Computed values

formula	case	functional	remark	integrated IR absorption intensity per cell, polarised along the surface normal [km/mol]
α-cristobalite SiO2(101) with 4.9 single silanols per nm²	band of the antisymmetric deformation of CH3 bonded to Al (2 modes per cell) at the reacting site after the step O-SiMe3* + AlMe2(OiPr) → O-AlMe(OiPr)* + SiMe4 (earlier: SiMe3(NMe2) binds at O-H and loses NMe2 as HNMe2), 1.6 nm² cell	PBEsol	not checked against measurements; the product may have lower forms	0.3